Computed values

Q: What does DFT (r2SCAN) give for a bismuth atom occupying a tin lattice site (Bi$_{\mathrm{Sn}}$) in Sc$_5$Sn$_3$ (space group #193) (1-in-12 replacement)?
A: The substitutional energy is 0.1 eV.

Task: estimate the hybrid DFT (HSE06) result for GeP$_3$SbSiZn$_2$ (space group #1).
Answer: volumetric mass density 4.312 g cm⁻³, ⟨d$_{NN}$⟩ 2.338 Å, unit-cell parameter a 5.583 Å, unit-cell parameter b 5.632 Å, lattice constant c 6.711 Å and mean interatomic distance between silicon and its 4 nearest neighbouring atoms 2.339 Å

Q: What does DFT (r2SCAN) give for AsRhSr(001) surface (space group #198) (9.7 Å slab)?
A: The surface energy σ is 1.1 J m-2.

Q: What does DFT (r2SCAN) give for a neutral tantalum monovacancy (V$_{\mathrm{Ta}}$) in AlNi$_9$Ta$_2$ (space group #123) (48-site supercell)?
A: The average nearest-neighbor outward relaxation at the defect site is -0.041 Å and the largest displacement of a host atom is 0.087 Å.

Task: estimate the r²SCAN+rVV10 result for CoCuPt$_2$ (space group #160).
Answer: mean density of states in a window of roughly ±0.2 eV centred on E$_F$ 0.639 states/eV per atom, mean Fermi velocity ⟨v$_F$⟩ 5.025 10⁵ m/s, spin polarization ratio near the Fermi energy -39.48 % and largest single-site spin moment (m$_{max}$) 2.143 Bohr magnetons

Task: estimate the WC result for Ba$_3$Ca(11-20) surface (space group #187) (8.4 Å slab) (remark: doubtful: a label or description may not fit the structure that was computed).
Answer: mean density of states in a window of roughly ±0.2 eV centred on E$_F$ 1.600 states/eV per atom

Task: estimate the DFT (r2SCAN) result for LiPSr(11-20) surface (space group #194) (10.9 Å slab).
Answer: surface energy σ 1.0 J m-2

Q: What does DFT (r2SCAN) give for AlCuZr (space group #157)?
A: The mean density of states in a window of roughly ±0.4 eV centred on E$_F$ is 0.451 states/eV per atom.

Q: What does DFT-LDA give for neutral tin on the silicon site (Sn$_{\mathrm{Si}}$) (site 2 of 2) in Ge$_3$Si$_2$Sn (space group #4) (24-site supercell)?
A: The mean density of states in a window of roughly ±0.4 eV centred on E$_F$ is 0.087 states/eV per atom.

Q: What does HSEsol give for a (100)-oriented film of Al$_4$CoCu$_2$ (thickness: approx. 12 Å, indexing: ordered cell)?
A: The mean density of states in a window of roughly ±0.2 eV centred on E$_F$ is 0.318 states/eV per atom.

Q: What does r²SCAN+SOC give for As substituting for Sb in Ba6PtSb2 (space group P31m) (1 in 6) (remark: doubtful: it includes the strain energy of another functional's geometry)?
A: The substitutional energy is 0.0 eV.

Task: estimate the DFT-LDA result for Hg$_2$S$_2$SeTeZn$_2$ (space group #8) (remark: doubtful: it includes the strain energy of another functional's geometry).
Answer: mixing energy relative to HgZnSSe and HgZnSTe in the Cm structure 6.381 meV/atom